LDA predicts that the neutral tin vacancy (V_Sn) in SnSiO₄ (space group Cmmm) (24-atom cell, from the pure elements) (remark: doubtful: it includes the strain energy of another functional's geometry) has a formation energy of 9.87 eV. PBEsol gives a neutral Si vacancy (next to 1 Ge and 3 Si) in GeSi3 (space group Pmn21) (32-atom cell, Si-rich) a formation energy of 3.45 eV. r²SCAN predicts that a neutral tin-on-germanium antisite (Sn_Ge) in Sn₂GeSi₅ (space group R3m) (32-atom cell, from the pure elements) (remark: doubtful: it includes the strain energy of another functional's geometry) has a formation energy of 0.36 eV. r²SCAN gives a neutral aluminum self-interstitial (Alᵢ) in Al₄PAs₃ (space group Amm2) (64-atom cell, from the pure elements) a formation energy of 3.83 eV. PET-OMAD-S (machine-learned potential) gives a neutral titanium-on-tungsten antisite (Ti_W) in Al₁₂W₂NbTi (space group I4/mmm) (32-atom cell, from the pure elements) a formation energy of -1.23 eV. r2SCAN+D4 predicts that the neutral aluminum vacancy (V_Al) (site 1 of 2) in Al₂ZnSe₄ (space group I4̄) (35-atom cell, from the pure elements) (remark: doubtful: it includes the strain energy of another functional's geometry) has a formation energy of 4.47 eV. PBE gives neutral interstitial boron (Bᵢ) in ZrHfCN (space group P4/mmm) (32-atom cell, from the pure elements) (remark: doubtful: it includes the strain energy of another functional's geometry) a formation energy of 4.73 eV. r²SCAN predicts that the neutral phosphorus vacancy (V_P) in SnSrP (space group P4/nmm) (24-atom cell, from the pure elements) (remark: doubtful: it includes the strain energy of another functional's geometry) has a formation energy of 1.22 eV. r²SCAN predicts that the neutral oxygen vacancy (V_O) (3-fold site) in TiHf₃O₈ (space group I4̄2m) (24-atom cell, from the pure elements) (remark: doubtful: it includes the strain energy of another functional's geometry) has a formation energy of 6.40 eV. PBE gives a neutral nickel-on-manganese antisite (Ni_Mn) in β-MnNi (32-atom cell, Ni-rich) a formation energy of -0.05 eV. PBEsol gives a neutral lithium self-interstitial (Liᵢ) in β-AlLi (32-atom cell, Al-rich) a formation energy of 2.05 eV. PBE predicts that the neutral oxygen vacancy (V_O) (site 6 of 6) in ReWO₆ (space group Cmmm) (24-atom cell, from the pure elements) (remark: doubtful: it includes the strain energy of another functional's geometry) has a formation energy of 3.84 eV.